First-principles data

According to ωB97M-V//r2SCAN+rVV10, the reaction Si-H* + HfCp2Cl2 → Si-Cl* + HfH(C5H5)2Cl (HfCp2Cl2 = dichlorobis(cyclopentadienyl)hafnium) on dimerized Si(100)-(2×1) surface saturated with one H atom per dimer atom (1.18 nm² cell) (remark: not checked against measurements) has a reaction energy (from the separated reactants to the adsorbed products) of 0.16 eV, a reaction energy (from the separated reactants to the separated products) of 0.76 eV and a desorption energy of the gaseous product of 0.60 eV.

At the r²SCAN level, Sn on Hf's site next to a vacancy of O in monoclinic HfO2 [P21/c] (charge +2, on the O site with 3 Hf at 2.04 to 2.14 Å) (remark: such values missed their lab check) shows an initial-state O 1s binding-energy shift from the perfect crystal (one atom 3.2 Å from the defect's centre) of 0.69 eV, an initial-state O 1s binding-energy shift from the perfect crystal (one atom 3.3 Å from the defect's centre) of 0.49 eV, an initial-state O 1s binding-energy shift from the perfect crystal (one atom 3.4 Å from the defect's centre) of 0.39 eV, an initial-state O 1s binding-energy shift from the perfect crystal (one atom 3.5 Å from the defect's centre, the lower in value of 2 sorts there) of 0.52 eV, an initial-state O 1s binding-energy shift from the perfect crystal (one atom 3.5 Å from the defect's centre, the higher in value of 2 sorts there) of 0.74 eV and an initial-state O 1s binding-energy shift from the perfect crystal (one atom 3.7 Å from the defect's centre) of 0.41 eV.

According to optB88-vdW//rev-vdW-DF2, the decomposition of surface-bound CH3NH2 to surface-bound CH3NH and hydrogen adatom on Ru(0001) (remark: not checked against measurements) has a reaction energy (each species adsorbed separately) of -0.12 eV.

According to RPBE//rev-vdW-DF2, the dissociation of adsorbed SiHI into adsorbed SiH and I on Ni/Si-terminated NiSi(010) (b < a < c setting) (remark: not checked against measurements) has a reaction energy (each species adsorbed separately) of -0.31 eV.

According to LDA, AlN (wurtzite, P6_3mc) ((0001) film at -1% biaxial strain, single domain) (remark: not checked against measurements) has a piezoelectric constant d33,f of a clamped film (along its normal) of 3.65 pm/V.

According to r2SCAN on HSE06 geometries, N on O's site next to interstitial H in β-Ga2O3 [C2/m] (charge +1, spin 1/2, on the O site with 3 Ga at a mean 1.87 Å, about C1 symmetry, nucleus: Ga with 3 O at 1.80 to 1.94 Å and 1 N at 1.87 Å, 1.87 Å from the atom with the most spin) (remark: this charge is never the stable one) has a quadrupole coupling eQVzz/h of ⁶⁹Ga of 42.0 MHz and a net spin on the atom (in its Voronoi cell) of -0.003 electrons.

According to r2SCAN+rVV10, one He atom in amorphous Ta2O5 network (at one cell's lowest site, centred 3.16 Å from the nearest atom of the undisturbed glass, closest contact He to O 3.16 Å) (remark: not checked against measurements; a learned potential made the glass) has a solution energy (from the free gas, negative if bound) of -0.06 eV and a zero-point correction to the solution energy of 0.01 eV.

According to ωB97M-V/SMD//B3LYP-D4 with 12 explicit outer waters, the dication [Co(H2O)6]²⁺ in water (octahedral, quartet) has a mean total intrinsic atomic orbital charge on the outer waters of 0.58 e.

At the r²SCAN level, a freestanding nanowire (growth direction [110], diameter 1.48 nm) of copper dialuminide [I4/mcm] (102 atoms per repeat, as Al68Cu34, 300 K, current along the wire) (remark: not checked against measurements; the k-mesh may miscount a channel) shows a ballistic conductance (Fermi level shifted by -0.2 eV) of 8.99 G₀, a ballistic conductance (Fermi level shifted by -0.1 eV) of 9.94 G₀, a ballistic conductance (Fermi level shifted by +0.1 eV) of 10.1 G₀ and a ballistic conductance (Fermi level shifted by +0.2 eV) of 10.6 G₀.

At the r2SCAN+rVV10 level, a P4mm KNbO3(001) ferroelectric capacitor with SrO-terminated SrVO3(001) top and bottom electrodes in short circuit (17 cation planes thick, ending in NbO2, cubic perovskite SrVO3 strained to fit the film, abrupt single-domain model, planes counted from the interface that the polarization points away from) (remark: not checked against measurements) shows a density of states at the Fermi level in cation plane 7 of 0.14 per eV per cation, a density of states at the Fermi level in cation plane 8 of 0.0027 per eV per cation, a density of states at the Fermi level in cation plane 9 of 0.25 per eV per cation, a density of states at the Fermi level in cation plane 10 of 0.0048 per eV per cation, a density of states at the Fermi level in cation plane 11 of 0.46 per eV per cation and a density of states at the Fermi level in cation plane 12 of 0.0080 per eV per cation.

At the r2SCAN+rVV10 level, the band of the Mo-O stretch of O bonded to Ge and Mo (mixed with the Ge-O stretch of O bonded to Ge and Mo; one mode per cell) at the reacting site after the step O-H* + MoO2Cl2 → O-MoO2Cl* + HCl on germanium (100)-(2×1) surface with one OH group and one hydrogen atom per dimer and the groups lined up on one side of the row (1.3 nm² cell) (remark: the product may have lower forms) shows a harmonic wavenumber of 772 cm-1 and a harmonic wavenumber with D in place of H of 774 cm-1.

At the HSE level, H interstitial in 1:2:1 (In:Ga:Zn) amorphous In-Ga-Zn oxide (mean over sites, Fermi level at the conduction band minimum, against ½H2) (remark: a learned potential made the glass; not checked against measurements; some of its traps are shallow in r2SCAN, and may ionise in a larger cell) shows a formation energy (charge -1) of 0.52 eV.

At the ωB97X-D3(BJ) level, the transition state of the gas-phase protolysis MoOF4 + HN(CH3)2 → MoO(N(CH3)2)F3 + HF (singlet path) shows a Mo-F distance (breaking bond) of 2.43 Å, a Mo-F Mayer bond order (breaking bond) of 0.31, a H-N distance (breaking bond) of 1.48 Å, a H-N Mayer bond order (breaking bond) of 0.22, a Mo-N distance (forming bond) of 2.05 Å and a Mo-N Mayer bond order (forming bond) of 0.82.

At the LAK on r2SCAN geometries level, a Zn atom (neighbours O at 1.92, 2.02, 2.02 and 2.10 Å; nearest metal Zn at 2.79 Å; 4.15 Å from the defect) at interstitial H (charge 0; as H on metal; nearest metals Zn at 1.7 Å, Ga at 2.4 Å, Zn at 2.5 Å, Ga at 2.8 Å and In at 3.0 Å) in amorphous InGaZnO4 quenched at 270 K/ps (remark: a learned potential made the glass; the structure isn't a minimum in HSE06; the isotropic part lacks core polarization; this form is never the stable one in HSE06) shows an isotropic ⁶⁷Zn hyperfine coupling of -4.7 MHz, a principal ⁶⁷Zn hyperfine value (smallest in size) of -2.2 MHz, a principal ⁶⁷Zn hyperfine value (middle in size) of -5.4 MHz and a principal ⁶⁷Zn hyperfine value (largest in size) of -6.5 MHz.

According to r2SCAN+rVV10, EtOH adsorbed on β-Si3N4(0001) with 6.0 OH and 6.0 NH per nm² (coverage 0.67 per nm², intact) (remark: the surface is metastable, as it has a lower form) has a deformation energy of the surface of 0.32 eV, a deformation energy of the adsorbate of 0.02 eV, an interaction energy of the deformed adsorbate and surface of -1.13 eV and a nonlocal dispersion term of the adsorption energy of -0.19 eV.

At the r2SCAN+rVV10 level, 2H-WS2 (space group P63/mmc) with Cl replacing 1.56% of the S atoms (5.7×10²⁰ cm⁻³) (bulk layered crystal, periodic array of neutral dopants, at the undoped r2SCAN+rVV10 lattice) (remark: not checked against measurements; rough, as the carriers share unlike valleys) shows a mean linear lattice strain if the cell were freed of -0.045 %, a lattice strain along c if the cell were freed of -0.066 %, a lattice strain perpendicular to c if the cell were freed of -0.034 %, a linear lattice strain per dopant density of -0.78 Å³ and a calculated change in the band gap from the dopants' lattice strain alone of -0.003 eV.